Relaxed structures from a DFT study of As on Ga's site next to Be on Ga's site in GaAs (F-43m)

They can include metastable forms, forms that only their symmetry keeps from distorting, and reference structures, such as a clean host or a free molecule. Many lattices were held, and may come from another functional. Learned potentials proposed many of the starting structures, and made any amorphous part.

A supercell with the defect (109 As, 1 Be and 106 Ga atoms, net moment 1 μB), relaxed in HSE06:
216
Lattice="0 0 -17.0037 17.0042 0 0 0 -17.0043 0" pbc="T T T"
Ga 14.167 -14.164 -16.976
As 7.071 -15.591 -15.605
As 12.743 -15.588 -15.586
As 1.469 -15.529 -15.577
As 4.251 -12.765 -15.602
As 9.916 -12.753 -15.59
As 15.59 -12.739 -15.588
As 1.42 -9.918 -15.59
As 7.083 -9.919 -15.589
As 12.752 -9.917 -15.589
As 4.251 -7.082 -15.591
As 9.914 -7.087 -15.588
As 15.589 -7.085 -15.589
As 12.744 -4.26 -15.583
As 1.422 -4.24 -15.605
As 7.084 -4.249 -15.591
As 4.261 -1.413 -15.606
As 9.913 -1.417 -15.59
As 15.523 -1.47 -15.538
Ga 8.491 -17.001 -14.18
Ga 5.672 -14.172 -14.18
Ga 11.327 -14.165 -14.165
Ga 16.982 -14.156 -14.16
Ga 2.837 -11.343 -14.183
Ga 8.5 -11.335 -14.171
Ga 14.165 -11.329 -14.165
Ga 0.003 -8.501 -14.17
Ga 5.666 -8.502 -14.172
Ga 11.333 -8.502 -14.17
Ga 2.837 -5.661 -14.178
Ga 8.498 -5.667 -14.172
Ga 14.17 -5.673 -14.17
Ga 0.02 -2.857 -14.153
Ga 5.668 -2.832 -14.176
Ga 11.328 -2.833 -14.171
Ga 2.852 -0.028 -14.169
Ga 14.143 -16.984 -14.144
As 4.249 -15.585 -12.76
As 9.913 -15.59 -12.755
As 1.422 -12.756 -12.756
As 7.083 -12.756 -12.755
As 12.752 -12.752 -12.752
As 4.249 -9.924 -12.758
As 9.918 -9.92 -12.753
As 15.59 -9.918 -12.752
As 1.42 -7.081 -12.758
As 7.083 -7.085 -12.754
As 12.752 -7.087 -12.752
As 9.916 -4.251 -12.753
As 4.252 -4.248 -12.756
As 7.083 -1.416 -12.757
As 15.588 -15.588 -12.745
As 15.584 -4.257 -12.748
As 1.417 -1.416 -12.75
As 12.743 -1.422 -12.744
Ga 2.835 -14.174 -11.333
Ga 8.5 -14.172 -11.335
Ga 14.167 -14.166 -11.328
Ga 0.002 -11.337 -11.334
Ga 5.667 -11.338 -11.336
Ga 11.334 -11.336 -11.333
Ga 2.836 -8.502 -11.336
Ga 8.501 -8.502 -11.336
Ga 14.171 -8.503 -11.333
Ga 0.005 -5.672 -11.33
Ga 5.668 -5.667 -11.335
Ga 11.335 -5.668 -11.335
Ga 2.84 -2.836 -11.331
Ga 8.498 -2.833 -11.335
Ga 14.171 -2.834 -11.329
Ga 0.004 0 -11.326
Ga 5.667 -0.003 -11.336
Ga 11.326 0.001 -11.325
As 1.42 -15.588 -9.914
As 7.083 -15.588 -9.918
As 12.756 -15.59 -9.913
As 4.252 -12.756 -9.918
As 9.919 -12.755 -9.918
As 15.59 -12.754 -9.916
As 1.421 -9.923 -9.917
As 7.084 -9.92 -9.919
As 12.754 -9.92 -9.917
As 4.249 -7.08 -9.916
As 9.918 -7.085 -9.919
As 15.588 -7.088 -9.916
As 12.752 -4.252 -9.917
As 1.418 -4.249 -9.917
As 7.082 -4.249 -9.917
As 4.251 -1.416 -9.916
As 9.909 -1.416 -9.911
As 15.59 -1.418 -9.915
Ga 14.181 -17.002 -8.491
Ga 0.004 -14.17 -8.494
Ga 5.665 -14.177 -8.495
Ga 11.336 -14.172 -8.498
Ga 2.835 -11.345 -8.494
Ga 8.501 -11.338 -8.5
Ga 14.172 -11.337 -8.499
Ga 0.004 -8.505 -8.498
Ga 5.668 -8.502 -8.501
Ga 11.336 -8.503 -8.501
Ga 2.838 -5.657 -8.491
Ga 8.501 -5.668 -8.501
Ga 14.172 -5.669 -8.499
Ga 0.009 -2.829 -8.494
Ga 5.668 -2.833 -8.494
Ga 11.334 -2.833 -8.5
Ga 2.838 0 -8.491
Ga 8.489 -0.003 -8.487
As 4.253 -15.589 -7.076
As 9.919 -15.588 -7.082
As 15.606 -15.594 -7.071
As 1.426 -12.768 -7.072
As 7.085 -12.755 -7.085
As 12.757 -12.757 -7.081
As 4.252 -9.92 -7.085
As 9.92 -9.92 -7.084
As 15.59 -9.922 -7.082
As 1.419 -7.082 -7.085
As 7.083 -7.083 -7.084
As 12.754 -7.087 -7.083
As 15.59 -4.251 -7.086
As 4.245 -4.234 -7.069
As 9.917 -4.25 -7.083
As 1.421 -1.416 -7.076
As 7.066 -1.411 -7.068
As 12.755 -1.416 -7.085
Ga 8.497 -14.177 -5.663
Ga 14.183 -14.174 -5.67
Ga 0.008 -11.344 -5.669
Ga 5.666 -11.342 -5.665
Ga 11.338 -11.339 -5.666
Ga 2.837 -8.5 -5.669
Ga 8.502 -8.502 -5.668
Ga 14.173 -8.504 -5.666
Ga 0.007 -5.662 -5.664
Ga 5.668 -5.66 -5.668
Ga 11.334 -5.669 -5.668
Ga 8.493 -2.833 -5.669
Ga 14.174 -2.834 -5.671
Ga 11.338 -0.003 -5.665
Ga 0.051 -16.975 -5.636
Ga 2.821 -14.206 -5.637
Ga 2.862 -2.789 -5.629
Ga 5.627 -0.024 -5.626
As 7.076 -15.588 -4.254
As 4.254 -12.762 -4.255
As 9.92 -12.757 -4.251
As 1.42 -9.918 -4.255
As 7.085 -9.921 -4.253
As 4.252 -7.081 -4.252
As 15.59 -7.083 -4.253
As 1.424 -4.24 -4.253
As 12.755 -4.249 -4.254
As 9.914 -1.416 -4.253
As 15.604 -1.417 -4.266
As 1.528 -15.683 -4.172
As 12.763 -15.588 -4.246
As 15.605 -12.772 -4.245
As 12.759 -9.926 -4.248
As 9.915 -7.082 -4.25
As 7.068 -4.234 -4.247
As 4.154 -1.322 -4.157
Be 2.866 -16.968 -2.86
Ga 0.093 -14.19 -2.889
Ga 5.628 -2.788 -2.864
Ga 14.171 -0.037 -2.851
Ga 5.638 -14.204 -2.82
Ga 11.335 -14.176 -2.833
Ga 2.847 -11.335 -2.846
Ga 8.495 -11.345 -2.834
Ga 14.185 -11.346 -2.835
Ga 0.005 -8.501 -2.838
Ga 5.669 -8.5 -2.837
Ga 11.337 -8.503 -2.836
Ga 2.835 -5.66 -2.836
Ga 8.49 -5.658 -2.839
Ga 14.176 -5.663 -2.84
Ga 0.018 -2.812 -2.833
Ga 11.328 -2.838 -2.843
Ga 8.49 0 -2.838
As 1.565 -1.353 -1.58
As 4.172 -15.676 -1.525
As 15.586 -15.553 -1.457
As 9.913 -15.587 -1.421
As 7.073 -12.766 -1.426
As 12.762 -12.762 -1.42
As 1.426 -12.746 -1.425
As 4.255 -9.918 -1.42
As 9.918 -9.924 -1.421
As 15.59 -9.918 -1.42
As 1.419 -7.083 -1.421
As 7.083 -7.081 -1.419
As 12.756 -7.081 -1.421
As 4.25 -4.237 -1.426
As 9.914 -4.25 -1.419
As 15.603 -4.242 -1.424
As 7.073 -1.414 -1.423
As 12.744 -1.419 -1.418
Ga 5.636 -16.972 -0.05
Ga 2.897 -14.18 -0.087
Ga 8.495 -14.169 -0.003
Ga 0.01 -11.331 -0.01
Ga 5.673 -11.339 -0.005
Ga 11.338 -11.339 -0.001
Ga 2.838 -8.501 -0.005
Ga 8.5 -8.504 -0.003
Ga 14.171 -8.501 -0.004
Ga 0.002 -5.67 -0.003
Ga 5.663 -5.66 -0.007
Ga 11.328 -5.674 -0.004
Ga 14.144 -2.865 -0.025
Ga 2.826 -2.806 -0.023
Ga 8.492 -2.828 -0.01
As 0.044 -0.026 -0.033
Ga 11.324 0 -0.004
